Calculations on Fe5SiB2 (space group I4/mcm) with DFT (PBEsol) yield a density of 7.31 g cm⁻³, an energy relative to competing phases of 23 meV atom⁻¹ and a DOS at EF of 0.93 per eV per atom.

Calculations on rock-salt lanthanum antimonide (space group Fm-3m) with DFT (r2SCAN) yield a density of 6.12 g cm⁻³, an energy relative to competing phases of -291 meV atom⁻¹, a cohesive energy of 4.77 eV atom⁻¹ and a DOS at EF of 0.06 per eV per atom. In experiments on it, the cohesive energy is 913 kJ/mol, or 4.73 eV per atom (heats of formation).